Al$_2$CoCu$_2$PtZr$_2$ [#115] / MACE-MPA-0 (machine-learned potential) / formation energy per atom: -0.56 eV per atom
PbS$_3$Sr$_2$ [#71] / WC / formation energy per atom: -1.79 eV per atom
SSe$_3$Zn$_4$ [#7] / DFT (PBEsol) / formation energy per atom: -0.69 eV per atom
CdPb$_3$SnTe$_5$ [#166], R3m ordering, 14% unlike pairs / SCAN+rVV10 (remark: doubtful: it includes the strain energy of another functional's geometry) / formation energy per atom: -0.32 eV per atom
NaPbLaBr6 [P3] / DFT (PBEsol) / formation energy per atom: -1.71 eV per atom
AgAl$_3$ [#59] / PET-OMAD-S (machine-learned potential) / formation energy per atom: -0.04 eV per atom
AlBaO$_6$Ti$_2$ [#8] / SevenNet-l3i5 (machine-learned potential) / formation energy per atom: -2.81 eV per atom
CuRuTi [#107] / hybrid DFT (HSE06) (remark: doubtful: it includes the strain energy of another functional's geometry) / formation energy per atom: -0.34 eV per atom
AlCuScZn [#216] / MACE-MPA-0 (machine-learned potential) / formation energy per atom: -0.37 eV per atom
CrHf$_2$Rh [#123] / DFT (LDA) (remark: doubtful: it includes the strain energy of another functional's geometry) / formation energy per atom: -0.43 eV per atom
CrIn$_{12}$ [#204] / DFT (PBEsol) (remark: not the ground state) / formation energy per atom: 0.09 eV per atom
Pb2ZrSnO6 [Pmm2] / SevenNet-l3i5+D3(BJ) (machine-learned potential) / formation energy per atom: -1.98 eV per atom
3R β-CCuNS [#160] / DFT (PBEsol) / formation energy per atom: 0.14 eV per atom
Cr2N [P42/mnm] / SevenNet-l3i5 (machine-learned potential) / formation energy per atom: -0.49 eV per atom [experimental value: Cr2N (hexagonal, P-31m): formation enthalpy -125.5 kJ/mol (298 K)]
GaNi$_5$P [#123] / DFT (r2SCAN) / formation energy per atom: -0.45 eV per atom
In2Ga5Sb7 [R3m] / AM05 (remark: doubtful: it includes the strain energy of another functional's geometry) / formation energy per atom: -0.12 eV per atom
PdS$_5$ [#12] / DFT (r2SCAN) (remark: doubtful: it relaxed to a cell whose proportions differ from the given one's by over 8%) / formation energy per atom: -0.01 eV per atom
In5GaP3Sb3 [Pmm2] / LAK (remark: doubtful: it includes the strain energy of another functional's geometry) / formation energy per atom: -0.32 eV per atom
SrCu2GeS4 [I-42m] / RPA@r2SCAN (remark: doubtful: it includes the strain energy of another functional's geometry) / formation energy per atom: -1.00 eV per atom
CrMnF6 [R-3] / vdW-DF-cx (remark: doubtful: it includes the strain energy of another functional's geometry) / formation energy per atom: -2.55 eV per atom
CaI$_3$In [#160] / SevenNet-l3i5 (machine-learned potential) (remark: doubtful: it includes the strain energy of another functional's geometry) / formation energy per atom: -1.23 eV per atom
AlCo$_3$W$_2$ [#123] / vdW-DF-C09 (remark: doubtful: it includes the strain energy of another functional's geometry) / formation energy per atom: -0.21 eV per atom
Ga$_2$VZn [#119] / hybrid DFT (HSE06) (remark: doubtful: it includes the strain energy of another functional's geometry) / formation energy per atom: -0.14 eV per atom
Cu2InSn [Amm2] / MS1 (remark: doubtful: it includes the strain energy of another functional's geometry) / formation energy per atom: -0.01 eV per atom